DFT results

## CaF2 (Fm-3m), vacancy of Ca next to interstitial F, charge -1
r2SCAN results
remark: such values missed their lab check, which had only other elements
F 1s binding energy shift relative to defect-free bulk in the initial-state approximation (single atom 0.0 Å from the defect centre): 4.09 eV
F 1s binding energy shift relative to defect-free bulk in the initial-state approximation (single atom 1.4 Å from the defect centre): 4.66 eV
mean initial-state F 1s binding energy shift of 3 atoms at 2.6 Å from the defect centre, relative to the pristine crystal: -1.02 eV
mean initial-state F 1s binding energy shift of 3 atoms at 2.7 Å from the defect centre, relative to the pristine crystal: -1.20 eV
F 1s binding energy shift relative to defect-free bulk in the initial-state approximation (single atom 2.9 Å from the defect centre): -1.16 eV
Ca 2p binding energy shift relative to defect-free bulk in the initial-state approximation (single atom 3.6 Å from the defect centre): -0.38 eV